Calculated properties

With r2SCAN+rVV10, we obtain for one Br atom on suspended graphene with a hexagonal hexavacancy whose 6 edge carbons are substituted with N (remark: barely checked against measurements) an energy relative to an adatom on the pristine sheet (at its deepest site) of 0.20 eV. Calculations on MeOH adsorbed on GaN(10-10), with one NH2 on each top Ga and one H on each top N (coverage 1.01 per nm², intact) with r2SCAN+rVV10 yield a deformation energy of the surface of 0.22 eV, a deformation energy of the adsorbate of 0.09 eV, an interaction energy of the deformed adsorbate and surface of -0.99 eV, a nonlocal dispersion term of the adsorption energy of -0.17 eV, a zero-point energy change on adsorption of 0.03 eV and a highest harmonic wavenumber of the adsorbate of 3069 cm-1. With r2SCAN-D4/SMD//B3LYP-D4, we obtain for H₃PO₄-induced splitting of Ge(OH)₃-OGe(OH)₃ (GeO₂ model cluster) at its Ge–O bond under aqueous conditions (4 further explicit waters, etchant at 1 mol/L, associative path) (remark: this method missed its lab check) a Gibbs energy barrier at 25 °C (largest rise from the reactants or any minimum reached first) of 25.8 kJ/mol and a log10 of the Eyring rate per bond in s⁻¹ (25 °C, 1 mol/L of etchant) of 8.3. With PBEsol, we obtain for the band of the Hf-Cl stretch of Cl bonded to Hf (the lower in wavenumber of 2 such; one mode per cell) at the reacting site after the step HfCl4 → HfCl3* + Cl* on adsorbate-free bixbyite-structure In₂O₃(111) (1.8 nm² cell) (remark: such values missed their lab check in r2SCAN+rVV10; the product may have lower forms) a harmonic wavenumber of 341 cm-1. Calculations on one additional S atom incorporated in an amorphous Ta₂N matrix (in one cell, at the highest saddle of the easiest endless path, with nearby atoms Ta 2.23, Ta 2.26, Ta 2.30, Ta 2.53, Ta 2.68 Å away, without zero-point energy) with PBEsol on rescaled r2SCAN geometries (remark: not checked against measurements; for H in metallic glasses such barriers are mostly above the measured ones; a learned potential made the glass) yield an activation energy of permeation (per atom, from triplet S2 gas) of 1.07 eV. Calculations on an N atom (in C2H6N; bonded to 2 C, and to Ir of the surface) of the adsorbed product of the step Ta(NMe2)5 → Ta(NMe2)4* + NMe2* on bare (111)-oriented iridium surface (coverage 0.98 per nm²) with RPBE ΔSCF on r2SCAN+rVV10 geometries (remark: its lab check passed, but had no case like this; the product may have lower forms) yield a core-level N 1s binding energy (from the Fermi level, calibrated to one measured line) of 397.56 eV. Calculations on the band of the torsion of OH bonded to Hf (one mode per cell) at the reacting site after the step O-Hf(OMe)3* + H2O → O-Hf(OH)(OMe)2* + MeOH (earlier: Hf(OMe)4 monomer binds at O-H and loses OMe as MeOH) on hydroxylated α-cristobalite SiO₂(101) (single silanols, 4.9 OH/nm²) (1.6 nm² cell) with PBEsol (remark: such values missed their lab check in r2SCAN+rVV10; the product may have lower forms; less sure, as it couples to atoms that were held) yield a harmonic wavenumber of 438 cm-1. Calculations on the anatase polymorph of TiO₂ doped substitutionally with 1 Dy (for Ti) and interstitially with 1 H per 16 formula units (lowest arrangement found, stress-free, space group Pm, the ideal anatase cell's axes a ≤ b, single domain at 0 K and fixed strain) with r2SCAN+rVV10 with PBEsol's Born charges and ε∞ (remark: this method missed its lab check; functionals disagree on whether it's polar) yield a permittivity between fields of ±1 MV/cm (along a) of 53.6, a polarization induced by 1 MV/cm (along a) of 4.66 μC/cm² and an energy density stored at 1 MV/cm (along a) of 2.31 J/cm³. With r2SCAN with semicore states, we obtain for an In atom (bonded to 5 O at 2.05 to 2.40 Å) in amorphous In-Zn oxide (In:Zn = 2:1) (defect-free, quenched sample 5) (remark: such values missed their lab check, which had only other elements; a learned potential made the glass) a quadrupole coupling C_Q of ¹¹⁵In of 415 MHz. With HSE06 on r2SCAN geometries, we obtain for an Co atom dissolved interstitially in amorphous ZrSiO₄ (charge 0, mean over cells' lowest sites) (remark: not checked against measurements; a learned potential made the glass; charge or spin leaves the guest in some cells) a solution energy (against a free Co atom) of -1.49 eV. Calculations on one CH4 molecule on free-standing monolayer h-BN with a 16-atom hole (four rings, fused as in pyrene) whose 10 rim atoms each carry one H (the relaxed defect's two sides differ, and one is called the upper) with HSE06-D3(BJ) on r2SCAN+rVV10 geometries (remark: r2SCAN+rVV10 missed its lab check on the few such cases measured) yield an adsorption energy (in its physisorption well on the way in from above, negative if bound) of -0.176 eV. Calculations on an In atom (bonded to 5 O; to 6 O without the defect; 3.99 Å from the defect) at an O vacancy (charge +2; the missing O was bonded to 2 In and 2 Ga; nearest metals In at 2.1 Å, Ga at 2.2 Å, In at 2.2 Å, Ga at 2.5 Å and Ga at 3.7 Å) in amorphous indium gallium oxide with an atomic In:Ga ratio of 2:1 with LAK on r2SCAN geometries (remark: such values missed their lab check, which had only other elements; a learned potential made the glass) yield a quadrupole coupling C_Q of ¹¹⁵In of 352 MHz. Calculations on Sc on Ti's site in cubic SrTiO3 (Pm-3m) with HSE06 yield a distance from the Sc atom to its nearest neighbour, O (charge +1) of 1.96 Å, a displacement of the Sc atom from the lattice site (charge +1) of 0.07 Å, a distance from the Sc atom to its nearest neighbour, O (charge -1) of 2.04 Å and a displacement of the Sc atom from the lattice site (charge -1) of 0.00 Å. Calculations on a Zn atom (neighbours O at 1.92, 1.99 and 2.00 Å; H at 1.58 Å; nearest metal In at 3.02 Å; 1.58 Å from the defect) at an O vacancy with one H 3.7 Å away (charge -1; as H on metal; the missing O was bonded to 1 In, 1 Ga and 2 Zn; the metals nearest to the vacant site are Zn at 1.6 Å, In at 2.0 Å, In at 2.2 Å, Zn at 2.3 Å and Ga at 3.0 Å) in amorphous In-Ga-Zn oxide (In:Ga:Zn = 4:2:3) with r2SCAN (remark: such values missed their lab check; a learned potential made the glass; it may ionize in a larger cell; metals trap two of the electrons, and in HSE06 such forms are almost never as stable as charge +1) yield a quadrupole coupling C_Q of ⁶⁷Zn of -20.1 MHz and a field-gradient asymmetry η of 0.57. With B3LYP-D4/C-PCM, we obtain for the first reaction intermediate as aqueous H₂O₂ oxidizes the Al-As bond of Al(OH)₂(H₂O)-AsH₂ (an AlAs cluster model) (3 further explicit waters, etchant at 1 mol/L, multistep oxidation; at this point: with the bond whole and a new group other than water on the metal) a Al-As distance (bond to the leaving group) of 2.482 Å. With RPBE, we obtain for Sn diffusion along the Mo(110)/Ti-terminated TiN(111) coincidence interface (matched at 14:13 surface cells, rotated by 0.8°, TiN strained by 0.2% and -2.7%) (remark: the same calculation in r2SCAN missed its lab check; an idealized interface) an activation energy including any defect formation (along [-111]) of 3.60 eV, an activation energy including any defect formation (along [1-12]) of 3.60 eV, an activation energy in the easiest direction minus the bulk's of -0.12 eV and an activation energy in the easiest direction minus the bulk's, plus the segregation energy of -0.82 eV. Calculations on W on Hf's site in HfO2 (Pca21) (charge +1, spin 1/2, about C1 symmetry, nucleus: Hf with 7 O at 2.03 to 2.26 Å, 3.47 Å from the atom with the most spin) with HSE06 (remark: hardly checked against measurements for such a metal; the electron may be partly the host's own; the isotropic part lacks core polarization) yield an isotropic ¹⁷⁷Hf hyperfine coupling a of 12.4 MHz and an axial ¹⁷⁷Hf hyperfine coupling b (A∥ = a + 2b) of 0.34 MHz. Calculations on the decomposition of adsorbed MoO₂Cl₂ to adsorbed MoO₂Cl and adsorbed Cl on silicon-terminated Mo₃Si(110) with 8.9 preadsorbed silicon atoms per square nanometer (1.35 nm² cell) with harmonic transition-state theory on rev-vdW-DF2 (remark: this method missed its lab check on clean surfaces' barriers; no saddle, as the path falls straight to the products; may be too fast, as any rise to the separated fragments isn't counted) yield a log10 of the reaction probability per collision from the gas (300 °C) of 0.0. Calculations on the reaction Ru(Me-amd)2(CO)2* → Ru(CH3NC(CH3)NCH2)(Me-amd)(CO)2* + H* on Ru(0001) precovered with 7.5 O per nm² (1.59 nm² cell, Me-amd: N,N'-dimethylacetamidinate) with RPBE//rev-vdW-DF2 (remark: the reactant is unbound in this method, so this means little) yield an activation barrier from the adsorbed reactant of 0.53 eV. Calculations on gaseous YH(vinyl)2 (name: hydridodivinylyttrium) with G0W0@ωB97X-D3(BJ)//ωB97X-D3(BJ) (remark: not checked against measurements) yield a binding energy of occupied level 1 (counted from the highest, with levels of like energy grouped) of 9.0 eV, a binding energy of occupied level 2 (counted from the highest, with levels of like energy grouped) of 9.3 eV, a binding energy of occupied level 3 (counted from the highest, with levels of like energy grouped) of 9.6 eV, a binding energy of occupied level 4 (counted from the highest, with levels of like energy grouped) of 10.5 eV, a binding energy of occupied level 5 (counted from the highest, with levels of like energy grouped) of 13.9 eV and a binding energy of occupied level 6 (counted from the highest, with levels of like energy grouped) of 15.8 eV. Calculations on a C dopant on a Si site paired with a C dopant on a Si site in beta-silicon nitride (P6₃/m) (net spin 0 μB at charge -2 and 1 μB at charge -3, in a metastable form at charge -2) with HSE06 + one-dimensional multiphonon theory (remark: it has rearranged away from the named sites; one charge is never the lowest (negative U); the carrier changes its orbital on the way; one vibration describes it poorly; from an extrapolated curve; the repulsion is overstated; such values missed their lab check badly, and real capture can be far faster) yield a direct multiphonon capture cross-section at 300 K (electron capture at charge -2) of 3.8e-22 cm², a direct multiphonon capture cross-section at 150 K (electron capture at charge -2) of 3.2e-24 cm², a direct multiphonon capture cross-section at 450 K (electron capture at charge -2) of 5.9e-21 cm², a direct multiphonon capture coefficient at 300 K (electron capture at charge -2) of 5.3e-15 cm³/s and an activation energy of the capture cross-section near 300 K (electron capture at charge -2) of 0.18 eV. With PBEsol ΔSCF on r2SCAN+rVV10 geometries, we obtain for a surface As atom (bonded to 3 Ga, and to Zr of the adsorbate; 0.1 Å below the adsorbate-free surface's top heavy atom) beside intact adsorbed ZrCp(NMe2)3 on bare GaAs(110) (coverage 0.74 per nm²) (remark: its lab check passed, but had no case like this; its calibration, in a metal, may not carry over) a core-level As 3d5/2 binding energy (from the vacuum level of the adsorbate-free surface, calibrated to one measured line) of 45.43 eV. With r2SCAN with semicore states, we obtain for an In atom (bonded to 6 O at 2.03 to 2.33 Å) in amorphous In-Ga-Zn-O (In:Ga:Zn = 3:1:1) (defect-free, quenched sample 8) (remark: such values missed their lab check, which had only other elements; a learned potential made the glass) a quadrupole coupling C_Q of ¹¹⁵In of 166 MHz. With r2SCAN + transition-state theory with a kT/h prefactor, we obtain for an ordinary near-interface O atom in the HfO₂/Si(001) system (0.0 Å into the Si from interface 1, the upper (001) face of Si against HfO2, total charge +1, reaction: H in a bond of the channel → H on the interface's O) (remark: one path at one site in one model; an end point may not be fully relaxed; the products have a lower arrangement; not checked against measurements) a log10 of the zero-point-corrected reverse rate per second (at 125 °C) of 6.7 and a log10 of the zero-point-corrected reverse rate per second (at 400 °C) of 9.4. With r2SCAN + harmonic transition-state theory, we obtain for a regular Al-O bond in the near-interface region of Al₂O₃ on the In-terminated (001) surface of InAs (2.4 Å into the amorphous Al2O3 from interface 1, the upper cation-terminated (001) face of InAs against Al2O3, total charge 0, reaction: among the atoms of Al-O + H2, a step that breaks O-Al, O-Al, Al-O, Al-O, Al-O, Al-O and H-H and forms In-H, Al-O, Al-O, O-Al and O-H) (remark: one path at one site in one model; a more direct path may be much lower; HSE06 and r2SCAN have different tops; only H's modes are counted, with one too many at the saddle; no tunnelling; not checked against measurements) a kinetic isotope effect on the forward rate, hydrogen over deuterium (at 125 °C) of 1.6, a kinetic isotope effect on the forward rate, hydrogen over deuterium (at 400 °C) of 1.5, a kinetic isotope effect on the reverse rate, hydrogen over deuterium (at 125 °C) of 2.1 and a kinetic isotope effect on the reverse rate, hydrogen over deuterium (at 400 °C) of 1.5. With harmonic transition-state theory on rev-vdW-DF2, we obtain for the reaction MoCp(CO)2(NO)* + O* → Mo(cyclo[CCHCHCHCH])(CO)2(NO)* + OH* on Mo(321) precovered with 10.8 O per nm² (1.67 nm² cell) (remark: this method missed its lab check on clean surfaces' barriers; may be too fast, as any rise to the separated fragments isn't counted) a log10 of the forward rate constant in s⁻¹ (200 °C, per site at unit coverages) of -14.7, a log10 of the forward rate constant in s⁻¹ (300 °C, per site at unit coverages) of -9.8 and a log10 of the forward rate constant in s⁻¹ (400 °C, per site at unit coverages) of -6.4. Calculations on gaseous SeEtF (name: ethylfluoroselenium) with binary-encounter-Bethe (BEB) theory on G0W0 levels//ωB97X-D3(BJ) (remark: not checked against measurements) yield a total electron-impact ionization cross section at 70 eV of 11.0 Å², a total electron-impact ionization cross section at 100 eV of 10.7 Å², a total electron-impact ionization cross section at 200 eV of 8.60 Å², a total electron-impact ionization cross section at 500 eV of 5.09 Å² and a total electron-impact ionization cross section at 1000 eV of 3.10 Å². With HSE06 on r2SCAN geometries, we obtain for an O atom (bonded to 3 Ga; 3.95 Å from the defect) at interstitial H (charge +1; as a hydroxyl; nearest metals Ga at 2.4 Å, In at 2.6 Å, In at 2.7 Å, In at 3.0 Å and Ga at 3.1 Å) in amorphous indium gallium oxide with an atomic In:Ga ratio of 1:2 (remark: such values missed their lab check; a learned potential made the glass) a quadrupole coupling C_Q of ¹⁷O of 5.24 MHz. Calculations on Rh(CH₂CHCH)(CO)₂ adsorbed on the Rh(100) surface with optB88-vdW//rev-vdW-DF2 (remark: the same calculation in rev-vdW-DF2 missed its lab check) yield a formation energy (against Rh(s), CH4(g), H2O(g) and H2(g)) of 4.10 eV. Calculations on an O atom (bonded to 1 In and 3 Zn; 3.05 Å from the defect) at an O vacancy holding two H (charge 0; as two H on metals; the missing O was bonded to 4 Zn; nearest metals Zn at 1.8 Å, Zn at 2.1 Å, Zn at 2.4 Å, Zn at 2.8 Å and Ga at 3.4 Å) in amorphous In-Ga-Zn-O (In:Ga:Zn = 1:3:6) with HSE06 on r2SCAN geometries (remark: such values missed their lab check; a learned potential made the glass) yield a quadrupole coupling C_Q of ¹⁷O of -1.77 MHz. Calculations on a C atom (in a molecule with no bond to the surface; bonded to 3 H and N; one of 10 alike) of intact adsorbed Ta(NMe2)5 on hydroxyl-terminated α-Al₂O₃(0001) at a bridging OH coverage of 15.3 nm⁻² (coverage 0.73 per nm²) with r2SCAN ΔSCF on r2SCAN+rVV10 geometries (remark: not checked against measurements) yield a core-level C 1s binding-energy shift (relative to C bonded to 3 H and N in gaseous Ta(NMe2)5) of -0.81 eV, an initial-state part of the C 1s shift (relative to C bonded to 3 H and N in gaseous Ta(NMe2)5) of -0.12 eV and a final-state (screening) part of the C 1s shift (relative to C bonded to 3 H and N in gaseous Ta(NMe2)5) of -0.69 eV. Calculations on Pt at a substitutional site paired with Sn at a substitutional site in silicon (Si) (charge +1, spin 1/2, about Cs symmetry, nucleus: Si with 4 Si at 2.35 to 2.36 Å, 3.77 Å from the atom with the most spin) with r2SCAN on HSE06 geometries yield a net spin on the atom (in its Voronoi cell) of 0.019 electrons.